Calculated properties

An O atom (bonded to 3 In and 1 Ga; 3.04 Å from the defect) at interstitial H (charge -1; as H on metal; nearest metals In at 1.8 Å, In at 2.0 Å, In at 3.0 Å, In at 3.4 Å and Ga at 3.5 Å) in a-InGaO (In:Ga = 2:1) was studied in LAK on r²SCAN geometries (remark: such values missed their lab check; a learned potential made the glass; usually not the lowest form at this charge; includes a lasting rearrangement of the glass; the sign means little, as η is near 1), where its oxygen-17 quadrupolar coupling C_Q equals -1.36 MHz.